Simulation summary

Crystal & Case & Theory & Remark & Log10 of the zero-point-corrected forward rate per second (at 125 °C) & Log10 of the zero-point-corrected forward rate per second (at 400 °C) & Log10 of the zero-point-corrected reverse rate per second (at 125 °C) & Log10 of the zero-point-corrected reverse rate per second (at 400 °C) \\
\hline
an O vacancy near the interface of nitrided SiO2 on the polar faces of 4H-SiC & 2.1 Å into the amorphous SiO2 from interface 1, the Si face, (0001), of 4H-SiC against nitrided SiO2, total charge 0, reaction: Si-Si + H2O → Si-OH + H-Si & HISS + transition-state theory with a kT/h prefactor & one path at one site in one model; not checked against measurements & 3.3 & 7.5 & -23.9 & -8.6 \\